Calculated properties

Compound  Symmetry  Method  Mass density [g/cm3]  Energy above the lowest-energy combination of other phases [meV/atom]  Cohesion energy [eV atom⁻¹]
BaLaMgRuO$_{6}$  No. 82  DFT (r2SCAN)  6.53  14  5.76